Calculated properties

Formula	System	Functional	Remark	Result
amorphous In-Ga-Zn oxide (In:Ga:Zn = 2:1:2)	Ga atom (neighbours O at 1.81, 1.83 and 1.86 Å; H at 1.66 Å; nearest metal Zn at 3.02 Å; 1.63 Å from the defect) at an O vacancy holding one H (charge +1; as H on metal; the missing O was bonded to 1 In, 1 Ga and 1 Zn; nearest metals Ga at 1.6 Å, Zn at 2.0 Å, In at 2.4 Å, Zn at 3.5 Å and Zn at 3.7 Å)	HSE06 ΔSCF on r²SCAN geometries	not checked against measurements; a learned potential made the glass; without the cell's charged background, about 0.2 eV higher per unit of positive charge	Ga 2p core-level shift (CLS) from the mean Ga binding energy in the pristine film 0.47 eV
amorphous HfO2 with 6.7 OH per nm²	reaction Hf(NMe2)4 → HfC8H24N4(H)* (in which the surface's O-H bond parts, with what it took from the surface in brackets; Hf(NMe2)4 = tetrakis(dimethylamido)hafnium) at a full inhibitor layer of acetylacetone (enol) (bound by Hacac + OH* → C5H7O2* + H2O; 3.3 per nm²), 1.19 nm² cell, gas at 10 Pa	transition-state theory on rev-vdW-DF2//r²SCAN+rVV10	not checked against measurements; one patch of a glass that a learned potential made; the product can fall back, so it assumes a further step that takes 1 s; with estimated vibrations	common logarithm of the net per-site reaction rate in s⁻¹ at 150 °C, competition from other reactions ignored -19.6; common logarithm of the net per-site reaction rate in s⁻¹ at 250 °C, competition from other reactions ignored -19.9; common logarithm of the net per-site reaction rate in s⁻¹ at 350 °C, competition from other reactions ignored -20.0